Relaxed structures from a DFT study of these cases:
- N on C's site with added H near the interface of SiO2 on the polar faces of 4H-SiC
- N on C's site near the interface of SiO2 on the polar faces of 4H-SiC

They can include metastable forms and reference structures, such as a clean host or a free molecule. Learned potentials proposed many of the starting structures, and made any amorphous part.

A periodic cell (C90H9NO63Si120, charge +2), relaxed in r2SCAN:
283
Lattice="11.0972 0 0 -0.4268 11.089 0 -0.8096 0.6209 25.9901" pbc="T T T"
C 4.064 4.634 0.489
C 4.931 1.633 0.629
C 3.175 7.622 0.61
C 10.852 0.105 0.743
C 7.964 1.035 0.714
C 1.886 2.379 0.739
C 0.974 5.298 0.71
C 6.163 6.861 0.68
C 8.282 9.02 0.685
C 2.319 10.555 0.737
C 10.014 3.046 0.768
C 7.036 3.887 0.757
C 9.187 6.063 0.799
C 0.185 8.284 0.787
C 5.306 9.811 0.764
Si 2.757 5.852 1.141
Si 3.626 2.898 1.2
Si 7.039 10.314 1.236
Si 1.459 0.656 1.348
Si 6.598 2.171 1.312
Si 5.742 5.13 1.264
Si 7.857 7.317 1.329
Si 4.882 8.079 1.304
Si 1.898 8.813 1.314
Si 4.034 11.038 1.328
Si 0.605 3.575 1.355
Si 8.742 4.315 1.363
Si -0.222 6.582 1.415
Si 9.986 9.494 1.353
Si 9.638 1.358 1.467
C 3.619 2.898 3.142
C 2.753 5.844 3.11
C 1.468 0.664 3.239
C 6.601 2.149 3.212
C 0.618 3.606 3.246
C 8.74 4.357 3.245
C 5.733 5.112 3.176
C 7.879 7.316 3.222
C 4.884 8.066 3.199
C 1.905 8.801 3.214
C 10.003 9.517 3.245
C 7.04 10.305 3.17
C 4.037 11.03 3.219
C 9.607 1.382 3.311
C -0.218 6.569 3.278
Si 6.179 0.421 3.812
Si 3.182 1.174 3.808
Si 8.312 2.632 3.848
Si 5.314 3.39 3.794
Si 2.337 4.13 3.782
Si 7.442 5.593 3.832
Si 4.451 6.338 3.799
Si 1.498 7.069 3.831
Si 6.596 8.566 3.813
Si 3.607 9.294 3.823
Si 0.213 1.892 3.896
Si 10.448 4.843 3.872
Si 9.585 7.801 3.87
Si 0.621 10.022 3.856
Si 8.73 10.746 3.874
C 6.177 0.412 5.721
C 3.183 1.169 5.729
C 8.322 2.636 5.742
C 5.318 3.384 5.713
C 2.331 4.138 5.711
C 7.445 5.594 5.738
C 4.457 6.339 5.72
C 1.495 7.071 5.742
C 6.593 8.563 5.727
C 3.605 9.28 5.733
C 0.205 1.895 5.785
C 10.446 4.848 5.764
C 9.588 7.805 5.764
C 0.625 10.027 5.765
C 8.727 10.753 5.768
Si 6.62 2.146 6.272
Si 3.595 2.912 6.283
Si 5.736 5.116 6.344
Si 4.034 10.994 6.282
Si 1.477 0.663 6.386
Si 9.587 1.388 6.373
Si 0.635 3.626 6.371
Si 8.734 4.367 6.361
Si 2.766 5.85 6.372
Si -0.214 6.577 6.364
Si 7.87 7.326 6.353
Si 4.893 8.059 6.358
Si 1.903 8.793 6.378
Si 10.012 9.528 6.388
Si 7.024 10.27 6.376
C 6.614 2.137 8.209
C 3.603 2.899 8.247
C 5.729 5.112 8.246
C -0.209 6.581 8.25
C 7.864 7.333 8.239
C 4.032 10.996 8.243
C 1.481 0.671 8.292
C 9.575 1.392 8.259
Si 4.894 1.647 8.343
C 0.652 3.625 8.262
C 8.731 4.354 8.252
C 2.765 5.836 8.284
C 4.888 8.069 8.268
C 1.913 8.8 8.282
C 10.014 9.536 8.282
C 7.016 10.281 8.285
Si 6.995 3.873 8.838
Si 9.165 6.116 8.832
Si 7.881 0.906 8.914
Si 1.905 2.392 8.926
Si 10.043 3.106 8.856
Si 4.045 4.617 8.921
Si 1.054 5.347 8.917
Si 6.169 6.838 8.894
Si 3.191 7.565 8.922
Si 0.198 8.301 8.905
Si 8.302 9.043 8.907
Si 5.324 9.78 8.92
Si 2.32 10.524 8.914
Si -0.668 11.264 8.912
H 4.797 1.694 10.217
C 10.057 3.093 10.723
C 6.963 3.825 10.702
C 9.157 6.117 10.686
C 7.848 0.934 10.839
C 1.94 2.405 10.847
C 4.044 4.58 10.844
C 1.053 5.343 10.831
C 6.162 6.834 10.797
C 3.195 7.564 10.833
C 0.196 8.303 10.8
C 8.291 9.051 10.807
C 5.298 9.816 10.839
C 2.349 10.547 10.815
C -0.671 11.279 10.81
Si 8.737 4.353 11.125
N 4.872 1.659 11.237
Si 1.467 0.676 11.438
Si 5.771 5.1 11.421
Si -0.259 6.564 11.417
Si 7.882 7.302 11.41
Si 1.897 8.794 11.443
Si 10.012 9.544 11.418
Si 9.59 1.432 11.481
Si 0.604 3.63 11.481
Si 2.757 5.845 11.482
Si 4.896 8.059 11.491
Si 7.022 10.279 11.47
Si 6.675 2.191 11.569
Si 3.543 2.96 11.64
Si 4.001 10.929 11.596
C 8.731 4.332 12.85
C 1.479 0.68 13.29
C 5.813 5.081 13.297
C -0.288 6.538 13.316
C 7.899 7.272 13.303
C 1.877 8.801 13.314
C 10.015 9.561 13.284
C 0.563 3.628 13.429
C 2.78 5.859 13.385
C 4.916 8.057 13.428
C 7.019 10.281 13.352
C 9.583 1.453 13.455
C 6.626 2.18 13.452
C 3.573 2.932 13.539
C 4.015 10.972 13.464
Si 7.638 5.443 13.83
Si 8.373 2.888 13.942
Si 10.194 4.801 13.875
Si 1.414 7.077 13.926
Si 9.593 7.819 13.879
Si 0.612 10.046 13.919
Si 6.177 0.415 14.029
Si 3.149 1.142 14.026
Si 0.225 1.876 14.026
Si 5.354 3.43 14.034
Si 4.55 6.302 13.961
Si 6.662 8.523 13.997
Si 8.732 10.775 13.965
Si 2.223 4.215 14.104
Si 3.547 9.198 14.089
C 8.729 4.421 15.18
H 1.257 7.153 15.371
O 9.533 7.951 15.505
O 6.045 0.42 15.629
O 2.948 1.02 15.644
O 5.524 3.645 15.649
O 4.788 6.17 15.582
O 6.985 8.564 15.621
O 0.66 10.219 15.559
O 8.729 10.518 15.59
O 0.432 1.669 15.676
O 1.949 4.502 15.701
O 3.31 8.928 15.688
Si 8.481 9.008 16.175
Si 1.515 0.545 16.274
H 8.715 4.468 16.266
Si 5.174 4.935 16.581
O 2.418 6.754 17.128
Si 6.224 0.74 17.199
H 10.419 1.823 17.154
Si 2.37 5.139 17.151
Si 3.069 8.243 17.166
O 7.454 1.777 17.32
O 3.853 4.571 17.429
O 6.255 5.311 17.706
O 8.743 8.959 17.736
O 4.886 1.45 17.781
O 4.541 8.168 17.808
O 6.084 10.392 17.898
O 1.206 11.511 17.865
O 10.012 1.54 17.982
O 2.087 9.122 18.097
Si 8.597 2.161 18.406
O 1.474 4.571 18.363
O 8.704 3.785 18.518
O 8.94 6.484 18.714
Si 5.569 9.058 18.674
Si 8.38 7.985 18.978
Si 1.462 10.331 18.984
O 6.768 8.059 19.082
Si 4.551 2.214 19.181
O 2.987 2.597 19.291
Si 5.88 5.044 19.31
O 5.485 3.485 19.431
Si 8.702 5.079 19.501
Si 1.872 3.687 19.685
O 0.04 10.013 19.658
O 8.138 1.455 19.787
H 4.825 5.93 19.79
O 4.817 9.55 19.998
O 0.525 2.973 20.229
O 7.235 5.228 20.173
O 2.481 10.677 20.211
O 4.957 1.161 20.328
O 9.033 8.588 20.309
O 9.816 4.868 20.642
Si 4.039 10.762 20.703
Si 10.077 9.7 20.838
O 2.43 4.646 20.895
Si 8.655 1.173 21.288
Si -0.522 3.6 21.312
O 9.245 10.999 21.323
O 9.498 2.488 21.739
O 1.05 6.708 21.747
O -0.229 9.044 22.09
O 7.342 0.927 22.22
Si 1.642 5.257 22.18
O 4.512 10.652 22.249
O 0.4 4.23 22.512
Si 0.193 7.646 22.75
Si 5.619 11.516 23.074
O 9.963 6.804 23.192
O 2.526 5.53 23.511
O 5.224 1.569 23.836
O 1.137 7.916 24.048
O 8.827 4.465 24.089
O 4.101 3.702 24.207
O 9.776 2.034 24.307
O 5.09 5.983 24.301
O 3.941 8.176 24.254
O 6.686 8.241 24.259
O 2.398 10.115 24.319
O 8.712 10.371 24.317
O 6.16 10.652 24.319
O 0.001 11.228 24.315
O 2.615 1.586 24.352
Si 9.591 5.88 24.453
Si 3.681 5.181 24.586
Si 4.068 2.206 24.729
Si 2.445 8.558 24.743
Si 5.329 7.51 24.795
Si 7.322 9.663 24.816
Si 1.501 11.314 24.877
Si 9.635 11.622 24.862
Si 8.801 3.122 25.023
O 7.452 2.136 25.31
O -0.095 5.656 25.274
O 8.557 6.772 25.345
H 0.992 3.012 25.633
H 6.26 4.501 25.652
H -0.646 8.855 25.681
H 4.463 10.44 25.661

A periodic cell (C90H9NO63Si120, charge +2), relaxed in r2SCAN:
283
Lattice="11.0972 0 0 -0.4268 11.089 0 -0.8096 0.6209 25.9901" pbc="T T T"
C 4.055 4.635 0.498
C 4.924 1.633 0.64
C 3.165 7.625 0.62
C 7.952 1.04 0.73
C 0.964 5.301 0.718
C 6.152 6.863 0.694
C 8.27 9.026 0.698
C 2.31 10.56 0.749
C 10.842 0.112 0.756
C 1.878 2.382 0.751
C 10.004 3.05 0.779
C 7.025 3.889 0.773
C 9.176 6.066 0.81
C 0.175 8.289 0.796
C 5.296 9.815 0.777
Si 3.619 2.899 1.216
Si 2.748 5.853 1.152
Si 6.587 2.174 1.335
Si 5.73 5.13 1.28
Si 7.846 7.321 1.341
Si 4.871 8.083 1.319
Si 1.889 8.818 1.326
Si 7.026 10.32 1.255
Si 4.025 11.042 1.346
Si 1.45 0.66 1.362
Si 0.596 3.579 1.367
Si 8.73 4.316 1.379
Si -0.233 6.585 1.422
Si 9.975 9.499 1.363
Si 9.625 1.364 1.483
C 2.744 5.844 3.119
C 6.585 2.151 3.233
C 3.612 2.898 3.157
C 5.722 5.111 3.192
C 7.868 7.319 3.233
C 4.872 8.071 3.213
C 1.896 8.804 3.224
C 7.026 10.312 3.188
C 4.027 11.035 3.236
C 1.458 0.668 3.252
C 9.591 1.389 3.328
C 0.61 3.609 3.256
C 8.726 4.355 3.262
C -0.229 6.571 3.284
C 9.992 9.521 3.254
Si 6.163 0.428 3.845
Si 3.174 1.178 3.834
Si 5.302 3.388 3.826
Si 2.331 4.127 3.8
Si 7.43 5.595 3.843
Si 4.442 6.34 3.809
Si 1.489 7.071 3.834
Si 6.585 8.573 3.825
Si 3.598 9.303 3.845
Si 0.201 1.896 3.905
Si 8.287 2.632 3.88
Si 10.436 4.844 3.877
Si 9.574 7.804 3.875
Si 0.61 10.025 3.863
Si 8.718 10.751 3.885
C 5.303 3.382 5.745
C 2.332 4.129 5.725
C 7.435 5.598 5.749
C 4.45 6.343 5.729
C 1.486 7.071 5.742
C 6.585 8.57 5.74
C 6.16 0.418 5.755
C 3.173 1.172 5.75
C 0.19 1.899 5.792
C 8.283 2.632 5.78
C 10.433 4.85 5.768
C 9.578 7.808 5.769
C 3.598 9.298 5.751
C 0.613 10.028 5.77
C 8.717 10.757 5.78
Si 1.469 0.667 6.383
Si 9.57 1.396 6.377
Si 6.57 2.138 6.366
Si 3.595 2.897 6.35
Si 0.63 3.631 6.364
Si 8.72 4.365 6.364
Si 5.725 5.113 6.351
Si 2.757 5.846 6.367
Si -0.223 6.579 6.358
Si 7.859 7.331 6.355
Si 4.88 8.068 6.358
Si 1.898 8.794 6.371
Si 10.003 9.532 6.387
Si 7.011 10.284 6.388
Si 4.022 11.017 6.354
C -0.217 6.582 8.247
C 7.858 7.34 8.246
C 1.467 0.671 8.289
C 9.567 1.4 8.268
C 6.547 2.126 8.301
C 3.588 2.893 8.272
C 0.637 3.634 8.256
C 8.724 4.359 8.262
C 5.726 5.113 8.257
C 2.759 5.842 8.28
C 4.884 8.07 8.268
C 1.898 8.79 8.275
C 10.004 9.538 8.286
C 7.011 10.297 8.306
C 4.012 11.007 8.272
Si 4.817 1.635 8.819
Si 10.04 3.114 8.844
Si 6.99 3.862 8.836
Si 9.16 6.125 8.821
Si 7.87 0.937 8.922
Si 1.886 2.402 8.906
Si 4.032 4.613 8.904
Si 1.052 5.352 8.903
Si 6.162 6.841 8.887
Si 3.187 7.567 8.909
Si 0.191 8.301 8.895
Si 8.293 9.055 8.906
Si 5.307 9.788 8.91
Si 2.306 10.51 8.896
Si -0.673 11.266 8.899
C 10.07 3.109 10.72
C 7.012 3.893 10.704
C 9.177 6.153 10.685
N 4.615 1.565 10.758
C 1.899 2.405 10.828
C 4.058 4.583 10.825
C 1.064 5.349 10.824
C 6.167 6.845 10.795
C 3.201 7.568 10.826
C 0.192 8.3 10.795
C 8.29 9.068 10.812
C 5.309 9.825 10.827
C 2.304 10.507 10.796
C -0.655 11.267 10.804
C 7.905 0.961 10.871
H 5.593 1.755 10.974
Si 8.796 4.413 11.108
Si 1.473 0.669 11.423
Si 5.771 5.118 11.415
Si -0.238 6.575 11.406
Si 7.882 7.32 11.404
Si 1.887 8.782 11.43
Si 10.015 9.54 11.415
Si 9.674 1.43 11.488
Si 3.536 2.929 11.512
Si 0.618 3.637 11.467
Si 2.774 5.846 11.466
Si 4.903 8.071 11.478
Si 7.024 10.295 11.479
Si 3.959 10.922 11.485
Si 7.19 2.408 11.732
C 8.738 4.297 12.845
C 1.493 0.676 13.275
C 5.829 5.087 13.288
C -0.276 6.533 13.306
C 7.913 7.268 13.298
C 1.886 8.796 13.304
C 10.028 9.558 13.283
C 3.612 2.906 13.447
C 0.587 3.627 13.421
C 2.8 5.86 13.371
C 4.931 8.063 13.418
C 7.037 10.283 13.355
C 4.032 10.997 13.378
C 9.62 1.453 13.479
C 6.665 2.188 13.48
Si 7.646 5.446 13.817
Si 10.229 4.799 13.86
Si 1.432 7.072 13.917
Si 9.607 7.816 13.874
Si 0.629 10.045 13.912
Si 6.181 0.407 13.994
Si 3.173 1.14 13.978
Si 0.266 1.875 14.031
Si 8.431 2.886 14.023
Si 5.357 3.436 13.998
Si 4.564 6.311 13.953
Si 6.674 8.523 13.995
Si 8.752 10.768 13.972
Si 2.263 4.206 14.065
Si 3.561 9.208 14.055
C 8.761 4.459 15.181
H 1.263 7.142 15.362
O 9.547 7.941 15.499
O 0.682 10.224 15.55
O 6.024 0.429 15.593
O 2.985 1.017 15.601
O 5.5 3.64 15.617
O 4.813 6.176 15.571
O 7.002 8.558 15.616
O 8.746 10.512 15.593
O 0.478 1.679 15.678
O 2.016 4.474 15.671
O 3.331 8.948 15.661
Si 8.499 9.001 16.174
Si 1.559 0.546 16.26
H 8.757 4.525 16.267
Si 5.19 4.932 16.563
Si 2.397 5.136 17.127
O 2.44 6.752 17.086
Si 3.084 8.246 17.137
Si 6.228 0.734 17.168
H 10.458 1.819 17.183
O 7.468 1.765 17.287
O 3.881 4.584 17.431
O 6.288 5.289 17.676
O 8.769 8.95 17.731
O 4.897 1.442 17.766
O 4.552 8.169 17.786
O 6.099 10.383 17.854
O 1.247 11.508 17.85
O 10.015 1.508 17.981
O 2.093 9.11 18.072
O 1.49 4.57 18.333
Si 8.601 2.144 18.392
O 8.723 3.768 18.492
Si 5.588 9.055 18.648
O 8.956 6.468 18.688
Si 8.399 7.968 18.965
Si 1.479 10.319 18.97
O 6.785 8.051 19.052
Si 4.564 2.208 19.167
O 3.004 2.608 19.271
Si 5.903 5.031 19.283
O 5.51 3.473 19.406
Si 8.721 5.062 19.48
O 0.054 10.011 19.646
Si 1.885 3.694 19.666
O 8.126 1.448 19.772
H 4.849 5.924 19.754
O 4.851 9.557 19.975
O 7.254 5.216 20.149
O 0.54 2.97 20.202
O 2.503 10.655 20.194
O 4.962 1.158 20.316
O 9.057 8.563 20.296
O 9.831 4.851 20.621
Si 4.058 10.755 20.692
Si 10.088 9.688 20.826
O 2.432 4.656 20.876
Si 8.653 1.161 21.274
Si -0.507 3.584 21.295
O 9.235 10.98 21.294
O 9.514 2.468 21.714
O 1.043 6.7 21.751
O -0.223 9.039 22.083
O 7.343 0.926 22.213
Si 1.645 5.252 22.175
O 4.526 10.644 22.236
O 0.412 4.211 22.496
Si 0.19 7.641 22.757
Si 5.62 11.517 23.074
O 9.958 6.802 23.198
O 2.528 5.517 23.506
O 5.21 1.565 23.826
O 8.82 4.465 24.096
O 1.136 7.913 24.051
O 4.108 3.702 24.221
O 9.753 2.034 24.31
O 5.081 5.989 24.31
O 3.933 8.183 24.265
O 6.676 8.246 24.274
O 2.383 10.118 24.328
O 8.707 10.372 24.329
O 6.158 10.658 24.321
O -0.008 11.241 24.326
O 2.611 1.589 24.363
Si 9.581 5.881 24.463
Si 3.677 5.179 24.596
Si 4.067 2.205 24.739
Si 5.319 7.514 24.81
Si 2.437 8.562 24.755
Si 7.314 9.668 24.83
Si 1.492 11.321 24.89
Si 9.624 11.628 24.875
Si 8.786 3.125 25.035
O 7.434 2.143 25.324
O -0.103 5.66 25.281
O 8.544 6.769 25.354
H 0.987 3.015 25.645
H 6.247 4.498 25.668
H -0.656 8.862 25.69
H 4.454 10.445 25.674

A periodic cell (C90H9NO63Si120, charge +2), relaxed in r2SCAN:
283
Lattice="11.0972 0 0 -0.4268 11.089 0 -0.8096 0.6209 25.9901" pbc="T T T"
C 4.062 4.629 0.499
C 4.931 1.629 0.641
C 3.172 7.618 0.62
C 7.961 1.034 0.728
C 0.972 5.295 0.718
C 6.159 6.856 0.693
C 8.277 9.019 0.695
C 10.851 0.105 0.755
C 1.886 2.376 0.753
C 10.013 3.044 0.779
C 7.033 3.882 0.772
C 9.184 6.059 0.808
C 0.184 8.282 0.796
C 5.303 9.809 0.777
C 2.318 10.553 0.75
Si 3.627 2.893 1.218
Si 2.755 5.846 1.152
Si 6.595 2.168 1.333
Si 5.738 5.124 1.279
Si 7.854 7.314 1.338
Si 4.878 8.077 1.317
Si 1.897 8.811 1.326
Si 7.035 10.314 1.252
Si 4.033 11.037 1.345
Si 1.459 0.654 1.362
Si 0.605 3.572 1.368
Si 8.738 4.309 1.377
Si -0.225 6.578 1.421
Si 9.982 9.492 1.361
Si 9.634 1.357 1.481
C 2.752 5.834 3.121
C 6.595 2.145 3.231
C 3.62 2.892 3.159
C 5.729 5.104 3.191
C 7.876 7.312 3.23
C 4.879 8.065 3.211
C 1.906 8.797 3.226
C 7.035 10.304 3.185
C 4.036 11.029 3.236
C 1.469 0.662 3.254
C 9.601 1.381 3.326
C 0.62 3.602 3.258
C 8.736 4.349 3.26
C -0.222 6.564 3.283
C 10 9.514 3.252
Si 6.174 0.422 3.841
Si 3.185 1.173 3.836
Si 5.31 3.381 3.827
Si 2.342 4.118 3.806
Si 7.439 5.588 3.841
Si 4.449 6.334 3.808
Si 1.497 7.061 3.831
Si 6.593 8.564 3.82
Si 3.608 9.299 3.844
Si 0.209 1.889 3.904
Si 8.298 2.626 3.877
Si 10.445 4.836 3.878
Si 9.582 7.797 3.873
Si 0.618 10.018 3.858
Si 8.726 10.744 3.882
C 6.175 0.412 5.75
C 5.313 3.375 5.745
C 2.345 4.116 5.737
C 7.443 5.59 5.745
C 4.455 6.337 5.726
C 1.493 7.059 5.739
C 6.591 8.56 5.733
C 3.185 1.166 5.757
C 0.199 1.891 5.792
C 8.296 2.625 5.773
C 10.442 4.841 5.769
C 9.585 7.801 5.767
C 3.609 9.297 5.756
C 0.621 10.021 5.767
C 8.725 10.749 5.775
Si 5.731 5.108 6.349
Si 1.905 8.781 6.349
Si 1.477 0.661 6.374
Si 9.578 1.388 6.376
Si 6.585 2.133 6.361
Si 3.615 2.886 6.369
Si 0.639 3.622 6.369
Si 8.727 4.356 6.364
Si 2.765 5.836 6.369
Si -0.219 6.57 6.358
Si 7.865 7.322 6.352
Si 4.889 8.06 6.356
Si 10.008 9.525 6.383
Si 7.019 10.27 6.381
Si 4.045 11.022 6.354
C 5.727 5.111 8.247
C -0.214 6.574 8.247
C 7.862 7.331 8.239
C 1.483 0.653 8.291
C 9.579 1.388 8.264
C 6.579 2.123 8.277
C 3.616 2.876 8.308
C 0.643 3.622 8.263
C 8.729 4.353 8.255
C 2.761 5.833 8.283
C 4.888 8.064 8.267
C 1.902 8.762 8.262
C 10.01 9.533 8.283
C 7.017 10.278 8.288
C 4.042 11.016 8.294
Si 6.993 3.865 8.836
Si 9.159 6.113 8.826
Si 2.334 10.468 8.777
Si 7.879 0.911 8.913
Si 4.889 1.652 8.891
Si 1.9 2.401 8.914
Si 10.036 3.105 8.853
Si 4.039 4.612 8.915
Si 1.052 5.345 8.909
Si 6.168 6.832 8.887
Si 3.198 7.552 8.905
Si 0.183 8.291 8.889
Si 8.297 9.042 8.902
Si 5.324 9.775 8.916
Si -0.67 11.259 8.906
H 2.749 0.481 10.278
C 10.052 3.099 10.723
C 6.967 3.849 10.695
C 9.157 6.127 10.681
C 7.856 0.931 10.834
C 1.916 2.399 10.846
C 4.042 4.601 10.831
C 1.052 5.351 10.827
C 6.16 6.843 10.791
C 3.191 7.593 10.82
C 0.189 8.314 10.787
C 8.294 9.051 10.806
C 5.319 9.809 10.833
C 2.373 10.607 10.814
C -0.688 11.279 10.813
N 4.883 1.655 10.885
Si 8.732 4.363 11.116
Si 5.771 5.109 11.409
Si -0.264 6.565 11.411
Si 7.879 7.306 11.405
Si 1.87 8.778 11.421
Si 10 9.545 11.419
Si 1.366 0.729 11.513
Si 9.569 1.445 11.48
Si 6.631 2.188 11.474
Si 3.583 2.93 11.533
Si 0.595 3.642 11.478
Si 2.758 5.853 11.47
Si 4.903 8.071 11.483
Si 7.035 10.283 11.465
Si 4.089 11 11.537
C 8.734 4.351 12.84
C 1.464 0.695 13.319
C 5.812 5.095 13.281
C -0.287 6.55 13.311
C 7.897 7.282 13.3
C 1.882 8.838 13.278
C 10.014 9.569 13.285
C 7.022 10.291 13.347
C 6.603 2.188 13.38
C 0.561 3.639 13.427
C 2.783 5.878 13.37
C 4.919 8.071 13.417
C 4.029 11.012 13.411
C 9.577 1.466 13.457
C 3.587 2.927 13.463
Si 7.632 5.453 13.821
Si 8.352 2.898 13.907
Si 10.188 4.81 13.874
Si 4.556 6.314 13.949
Si 1.42 7.095 13.902
Si 9.589 7.826 13.877
Si 0.604 10.056 13.925
Si 6.184 0.442 14
Si 3.161 1.165 13.998
Si 0.21 1.9 14.048
Si 5.348 3.435 13.987
Si 6.665 8.537 13.993
Si 8.727 10.786 13.965
Si 2.236 4.221 14.066
Si 3.561 9.225 14.052
C 8.708 4.421 15.17
H 1.268 7.216 15.345
O 9.535 7.958 15.501
O 6.052 0.46 15.6
O 2.958 1.035 15.616
O 5.505 3.638 15.608
O 4.802 6.176 15.567
O 6.989 8.575 15.616
O 0.67 10.227 15.56
O 8.735 10.527 15.588
O 0.437 1.681 15.69
O 1.987 4.497 15.67
O 3.313 8.96 15.652
Si 8.485 9.018 16.172
Si 1.531 0.557 16.269
H 8.685 4.457 16.256
Si 5.186 4.928 16.552
Si 2.389 5.149 17.123
O 2.433 6.765 17.078
Si 3.076 8.259 17.131
Si 6.227 0.758 17.178
H 10.429 1.817 17.176
O 7.456 1.792 17.316
O 3.87 4.582 17.413
O 6.278 5.29 17.671
O 8.756 8.968 17.73
O 4.885 1.459 17.763
O 4.548 8.187 17.771
O 1.652 0.427 17.858
O 6.089 10.403 17.861
O 10.007 1.52 17.992
O 2.09 9.124 18.071
O 1.489 4.591 18.337
Si 8.598 2.163 18.409
O 8.726 3.785 18.513
Si 5.577 9.07 18.644
O 8.95 6.489 18.703
Si 8.387 7.989 18.967
O 6.773 8.065 19.05
Si 1.471 10.327 18.974
Si 4.551 2.221 19.166
O 2.989 2.614 19.272
Si 5.89 5.044 19.277
O 5.49 3.488 19.414
Si 8.711 5.084 19.492
O 0.048 10.009 19.649
Si 1.877 3.709 19.666
H 4.835 5.941 19.739
O 8.128 1.463 19.789
O 4.831 9.561 19.97
O 7.238 5.234 20.149
O 0.526 2.997 20.202
O 2.492 10.668 20.198
O 4.954 1.167 20.311
O 9.034 8.592 20.301
O 9.814 4.877 20.644
Si 4.05 10.765 20.689
Si 10.082 9.7 20.832
O 2.434 4.662 20.88
Si 8.659 1.176 21.287
Si -0.515 3.607 21.302
O 9.25 11.001 21.309
O 9.512 2.488 21.728
O 1.051 6.71 21.752
O -0.23 9.041 22.085
O 7.349 0.932 22.226
Si 1.65 5.26 22.177
O 4.527 10.653 22.232
O 0.412 4.226 22.502
Si 0.192 7.646 22.757
Si 5.623 11.517 23.076
O 9.964 6.801 23.2
O 2.533 5.524 23.508
O 5.218 1.562 23.837
O 8.83 4.46 24.097
O 1.136 7.917 24.053
O 4.103 3.697 24.218
O 9.768 2.029 24.312
O 5.089 5.98 24.312
O 3.939 8.173 24.264
O 6.684 8.238 24.273
O 2.397 10.114 24.331
O 8.711 10.368 24.328
O 6.159 10.648 24.319
O 0 11.227 24.328
O 2.614 1.583 24.365
Si 9.591 5.876 24.462
Si 3.682 5.175 24.596
Si 4.07 2.201 24.741
Si 5.326 7.506 24.808
Si 2.444 8.556 24.754
Si 7.319 9.662 24.826
Si 1.5 11.313 24.891
Si 9.633 11.62 24.874
Si 8.798 3.119 25.034
O 7.446 2.136 25.323
O -0.094 5.654 25.282
O 8.554 6.764 25.353
H 0.995 3.008 25.647
H 6.255 4.491 25.667
H -0.645 8.855 25.69
H 4.46 10.441 25.674
